Crystal & Space group & Functional & Result & expt. \\
\hline
Be3CuS4 & P-43m & DFT-r2SCAN & mass density 2.990 g cm⁻³; mean nearest-neighbour distance 2.131 Å; a 4.953 Å; average distance from Be to its 4 nearest neighbors 2.117 Å; average distance from Cu to its 4 nearest neighbors 2.234 Å & - \\
ordered Al$_{0.75}$In$_{0.25}$N & Amm2 & DFT-r2SCAN & mass density 4.323 g cm⁻³; mean nearest-neighbour distance 1.901 Å; a 3.189 Å; lattice parameter b 7.610 Å; c lattice constant 7.970 Å; average distance from Al to its 4 nearest neighbors 1.913 Å & - \\
Tl$_5$In$_3$Te$_4$ & P3m1 & DFT-r2SCAN & mass density 7.497 g cm⁻³; mean nearest-neighbour distance 3.147 Å; a 9.462 Å; c lattice constant 5.361 Å; average distance from In to its 6 nearest neighbors 3.218 Å; average distance from Tl to its 6 nearest neighbors 3.340 Å & - \\
Ca6SiGeN6 & R3 & DFT-r2SCAN & mass density 3.187 g cm⁻³; mean nearest-neighbour distance 2.075 Å; a 9.129 Å; c lattice constant 9.210 Å; average distance from Ge to its 3 nearest neighbors 1.920 Å; average distance from Si to its 3 nearest neighbors 1.760 Å & - \\
ordered PtSe$_{1.5}$Te$_{0.25}$S$_{0.25}$ & Cm & rev-vdW-DF2 & mass density 9.373 g cm⁻³; mean nearest-neighbour distance 2.521 Å; a 12.01 Å; lattice parameter b 3.796 Å; c lattice constant 11.99 Å; cell angle beta (conventional cell) 113.6 ° & - \\
ordered Ba$_{1.5}$Sr$_{0.5}$Au$_2$Sn & C2 & DFT-r2SCAN & mass density 8.508 g cm⁻³; mean nearest-neighbour distance 3.074 Å; a 8.092 Å; lattice parameter b 9.493 Å; c lattice constant 8.110 Å; cell angle beta (conventional cell) 107.2 ° & - \\
Cu$_4$MnHgGe$_2$Te$_8$ & Amm2 & DFT-r2SCAN & mass density 6.149 g cm⁻³; mean nearest-neighbour distance 2.603 Å; a 8.698 Å; lattice parameter b 8.692 Å; c lattice constant 11.97 Å; average distance from Hg to its 4 nearest neighbors 2.835 Å & - \\
SrAlGa$_5$ & P4mm & DFT-r2SCAN & mass density 5.201 g cm⁻³; mean nearest-neighbour distance 2.605 Å; a 4.359 Å; c lattice constant 7.782 Å; average distance from Ga to its 3 nearest neighbors 2.545 Å; average distance from Al to its 3 nearest neighbors 2.574 Å & - \\
BiSb$_7$O$_{12}$ & P1 & DFT-PBEsol & mass density 6.573 g cm⁻³; mean nearest-neighbour distance 2.048 Å; a 5.601 Å; lattice parameter b 7.252 Å; c lattice constant 8.353 Å; average distance from Bi to its 5 nearest neighbors 2.336 Å & - \\
Hf$_2$MoO$_6$ & C2/m & DFT-r2SCAN & mass density 9.179 g cm⁻³; mean nearest-neighbour distance 2.064 Å; lattice parameter b 3.300 Å; c lattice constant 4.037 Å; cell angle beta (conventional cell) 104.9 °; average distance from Hf to its 7 nearest neighbors 2.141 Å & - \\
Ba3Pb5O8 & I4mm & HSE06+D3 & mass density 8.183 g cm⁻³; mean nearest-neighbour distance 2.331 Å; a 8.484 Å; c lattice constant 8.886 Å; average distance from Pb to its 4 nearest neighbors 2.330 Å; average distance from Ba to its 4 nearest neighbors 2.569 Å & - \\
Mg$_3$BeC$_2$ & Pn-3m & DFT-HSE06 & mass density 2.508 g cm⁻³; mean nearest-neighbour distance 2.250 Å; a 5.196 Å; average distance from Mg to its 4 nearest neighbors 2.250 Å; average distance from Be to its 4 nearest neighbors 2.250 Å & - \\
aluminium selenide (Al$_2$Se$_3$) & I4$_1$md & DFT-HSE06 & mass density 3.461 g cm⁻³; mean nearest-neighbour distance 2.368 Å; a 7.088 Å; c lattice constant 11.11 Å; average distance from Al to its 4 nearest neighbors 2.410 Å & Al2Se3 (α): density = 3.91 g/cm³ \\
TlInAs$_2$P$_4$Se$_{12}$ & P1 & DFT-HSE06 & mass density 4.405 g cm⁻³; mean nearest-neighbour distance 2.307 Å; a 6.846 Å; lattice parameter b 8.278 Å; c lattice constant 10.27 Å; average distance from Tl to its 12 nearest neighbors 3.701 Å & - \\
Fe$_6$Ga$_2$B & P-62m & DFT-PBEsol & mass density 8.137 g cm⁻³; mean nearest-neighbour distance 2.246 Å; a 6.341 Å; c lattice constant 2.844 Å; average distance from Ga to its 9 nearest neighbors 2.468 Å & - \\
Au$_8$In & I4/mmm & DFT-r2SCAN & mass density 17.43 g cm⁻³; mean nearest-neighbour distance 2.929 Å; a 8.794 Å; c lattice constant 4.167 Å; average distance from Au to its 12 nearest neighbors 2.936 Å & - \\
ordered Cd$_{0.25}$Mg$_{0.125}$Hg$_{0.375}$Zn$_{0.25}$S & C2 & DFT-r2SCAN & mass density 5.426 g cm⁻³; mean nearest-neighbour distance 2.414 Å; a 8.142 Å; lattice parameter b 11.43 Å; c lattice constant 8.141 Å; cell angle beta (conventional cell) 90.03 ° & - \\
Ta4Mo3WN4 & I4mm & DFT-r2SCAN & mass density 13.96 g cm⁻³; mean nearest-neighbour distance 2.197 Å; a 4.360 Å; c lattice constant 15.67 Å; average Mo nearest-neighbor distance 2.191 Å; average W nearest-neighbor distance 2.194 Å & - \\
CsRb$_2$Cr$_3$Se$_6$ & Cm & DFT-HSE06 & mass density 5.083 g cm⁻³; mean nearest-neighbour distance 2.785 Å; a 6.691 Å; lattice parameter b 11.59 Å; c lattice constant 8.177 Å; cell angle beta (conventional cell) 105.8 ° & - \\
ScNi$_5$ & Cmmm & DFT-PBEsol & mass density 7.597 g cm⁻³; mean nearest-neighbour distance 2.410 Å; average distance from Sc to its 18 nearest neighbors 2.931 Å & - \\
Ba$_2$Sr$_3$SnS$_6$ & C2 & DFT-HSE06 & mass density 4.048 g cm⁻³; mean nearest-neighbour distance 2.968 Å; a 7.547 Å; lattice parameter b 13.02 Å; c lattice constant 7.503 Å; cell angle beta (conventional cell) 109.3 ° & - \\
InAu$_3$ & Fm-3m & DFT-r2SCAN & mass density 15.85 g cm⁻³; mean nearest-neighbour distance 2.885 Å; a 6.663 Å; average distance from Au to its 8 nearest neighbors 2.885 Å; average distance from In to its 8 nearest neighbors 2.885 Å & - \\
Hf2TiWNi2Si6 & Cm & DFT-r2SCAN & mass density 8.194 g cm⁻³; mean nearest-neighbour distance 2.490 Å; a 7.372 Å; lattice parameter b 7.247 Å; c lattice constant 6.885 Å; cell angle beta (conventional cell) 105.5 ° & - \\
CsTaAs$_2$O$_8$ & C2/m & DFT-HSE06 & mass density 4.398 g cm⁻³; mean nearest-neighbour distance 1.822 Å; a 8.968 Å; lattice parameter b 5.460 Å; c lattice constant 9.141 Å; cell angle beta (conventional cell) 93.31 ° & - \\
Sc$_2$VFeO$_6$ & P2$_1$/c & DFT-r2SCAN & mass density 4.735 g cm⁻³; mean nearest-neighbour distance 1.999 Å; a 5.043 Å; lattice parameter b 5.367 Å; c lattice constant 9.097 Å; cell angle beta (conventional cell) 123.5 ° & - \\
Y$_4$Cu$_4$O$_4$SeS$_3$ & I4mm & DFT-HSE06 & mass density 5.659 g cm⁻³; mean nearest-neighbour distance 2.318 Å; a 5.418 Å; c lattice constant 16.97 Å; average distance from Se to its 4 nearest neighbors 2.519 Å; average distance from S to its 4 nearest neighbors 2.411 Å & - \\
ordered Sb$_2$Se$_{0.25}$S$_{1.25}$Te$_{1.5}$ & Cm & rev-vdW-DF2 & mass density 5.752 g cm⁻³; mean nearest-neighbour distance 2.834 Å; a 38.76 Å; lattice parameter b 4.123 Å; c lattice constant 7.163 Å; cell angle beta (conventional cell) 93.41 ° & - \\
MnCr$_3$Al$_4$B$_4$ & Cm & DFT-PBEsol & mass density 4.466 g cm⁻³; mean nearest-neighbour distance 2.064 Å; a 5.669 Å; lattice parameter b 5.678 Å; c lattice constant 8.488 Å; cell angle beta (conventional cell) 99.77 ° & - \\
Sr12Ag3Pt & R-3 & DFT-r2SCAN & mass density 3.511 g cm⁻³; mean nearest-neighbour distance 3.094 Å; a 7.649 Å; c lattice constant 43.96 Å; average distance from Pt to its 6 nearest neighbors 3.003 Å; average distance from Ag to its 6 nearest neighbors 3.175 Å & - \\
FePd$_8$Ni$_2$ & C2/m & DFT-r2SCAN & mass density 10.97 g cm⁻³; mean nearest-neighbour distance 2.637 Å; a 13.64 Å; lattice parameter b 3.894 Å; c lattice constant 6.077 Å; cell angle beta (conventional cell) 106.1 ° & - \\
ordered Li$_4$Sr$_{0.5}$Ca$_{0.5}$Bi$_2$ & P2/m & DFT-PBEsol & mass density 5.175 g cm⁻³; mean nearest-neighbour distance 2.883 Å; a 8.255 Å; lattice parameter b 4.768 Å; c lattice constant 8.753 Å; cell angle beta (conventional cell) 108.3 ° & - \\
ordered Mg$_{0.8}$Hg$_{0.2}$Se$_{0.2}$Te$_{0.8}$ & Imm2 & DFT-HSE06 & mass density 4.513 g cm⁻³; mean nearest-neighbour distance 2.719 Å; a 4.533 Å; lattice parameter b 22.64 Å; c lattice constant 6.363 Å; average distance from Mg to its 4 nearest neighbors 2.766 Å & - \\